Calculated properties

formula; system; functional; remark; result
AuMe3(PMe3) adsorbed on α-cristobalite SiO2(101) with 4.9 single silanols per nm²; coverage 0.61 per nm², intact; r²SCAN+rVV10; -; "surface distortion energy 0.16 eV; distortion energy of the adsorbate, E_dist,ads 0.05 eV; interaction energy of the strained adsorbate and surface in the distortion/interaction analysis -1.18 eV; dispersion component of the adsorption energy from the nonlocal correlation functional -0.49 eV"
HCl adsorbed on hydroxylated monoclinic HfO2(-111) with 2.3 × 10¹⁴ terminal and 2.3 × 10¹⁴ bridging OH per cm²; intact molecule, surface coverage 0.76 nm^-2; r²SCAN+rVV10; at best metastable, as a reacted form is lower in r2SCAN+rVV10; "surface distortion energy 0.12 eV; distortion energy of the adsorbate, E_dist,ads 0.02 eV; interaction energy of the strained adsorbate and surface in the distortion/interaction analysis -0.75 eV; dispersion component of the adsorption energy from the nonlocal correlation functional -0.17 eV; change in vibrational zero-point energy (ZPE) due to adsorption 0.06 eV; ω_max of the adsorbate (harmonic) 2459 1/cm"
MoF6 adsorbed on the clean TiN(100) surface; intact molecule, surface coverage 0.86 nm^-2; r²SCAN+rVV10; -; "surface distortion energy 1.27 eV; distortion energy of the adsorbate, E_dist,ads 5.06 eV; interaction energy of the strained adsorbate and surface in the distortion/interaction analysis -11.27 eV; dispersion component of the adsorption energy from the nonlocal correlation functional -0.52 eV"
HfCp2Cl2 adsorbed on Si(100)-(2×1), with one OH and one H on each dimer, and every OH on the same side of the row; intact molecule, surface coverage 0.85 nm^-2; r²SCAN+rVV10; -; "surface distortion energy 0.24 eV; distortion energy of the adsorbate, E_dist,ads 0.04 eV; interaction energy of the strained adsorbate and surface in the distortion/interaction analysis -1.09 eV; dispersion component of the adsorption energy from the nonlocal correlation functional -0.51 eV"
atomic H adsorbed on bare anatase TiO2(001); coverage 0.78 per nm²; r²SCAN+rVV10; "a self-trapped state could be lower; the gap nearly closes, so it's sensitive to the cell and method; the real surface's reconstruction is left out"; "surface distortion energy 1.52 eV; interaction energy of the strained adsorbate and surface in the distortion/interaction analysis -4.40 eV; dispersion component of the adsorption energy from the nonlocal correlation functional -0.04 eV; change in vibrational zero-point energy (ZPE) due to adsorption 0.32 eV; ω_max of the adsorbate (harmonic) 3556 1/cm"
tBuNH2 adsorbed on bare Ru(0001); intact molecule, surface coverage 0.99 nm^-2; r²SCAN+rVV10; -; "surface distortion energy 0.06 eV; distortion energy of the adsorbate, E_dist,ads 0.08 eV; interaction energy of the strained adsorbate and surface in the distortion/interaction analysis -1.78 eV; dispersion component of the adsorption energy from the nonlocal correlation functional -0.52 eV"
adsorption system of WCl6 on hydroxylated Al2O3(0001) (α phase), 15.3 bridging OH nm^-2; intact molecule, surface coverage 0.73 nm^-2; r²SCAN+rVV10; the gap nearly closes, so it's sensitive to the cell and method; "surface distortion energy 0.00 eV; distortion energy of the adsorbate, E_dist,ads 0.00 eV; interaction energy of the strained adsorbate and surface in the distortion/interaction analysis -0.56 eV; dispersion component of the adsorption energy from the nonlocal correlation functional -0.37 eV"
Ti(NMe2)4 adsorbed on β-Si3N4(0001) with 6.0 F and 6.0 NH per nm²; intact molecule, surface coverage 0.67 nm^-2; r²SCAN+rVV10; -; "surface distortion energy 0.01 eV; distortion energy of the adsorbate, E_dist,ads 0.03 eV; interaction energy of the strained adsorbate and surface in the distortion/interaction analysis -0.74 eV; dispersion component of the adsorption energy from the nonlocal correlation functional -0.54 eV"